Formula; Symmetry; Case; Method; Electronic DOS in a window of about ±0.4 eV centered on the Fermi energy [states/eV per atom]
C2SiW; No. 186; In on the Si site (In_Si), 1 in 8; r²SCAN+D3(BJ)-ATM+SOC; 0.343